DFT results

DFT-r2SCAN run on Ti4Ni3Pt3 (space group C2/m, no. 12), (2,2) superlattice finished: density = 11.13 g/cm³, mean distance to the nearest neighbour = 2.510 Å, lattice constant a = 4.614 Å, lattice constant b = 13.97 Å, lattice constant c = 8.849 Å, β of the conventional cell = 94.21 °
WC run on TiFeIrAl (space group F-43m) finished: computed band gap = 0.21 eV